Calculated properties

## Sc2F3Br3, sheet
r²SCAN+rVV10 results
remark: doubtful
ionization energy: 6.5 eV